O vacancy plus F close to the interface between amorphous HfO2 and a WS2 monolayer, 1.1 Å into the amorphous HfO2 from interface 1
functional: HSE06+D3(BJ)
remark: one site in one model; shallow levels aren't counted
stable charge state across the band gap of monolayer WS2: 1 e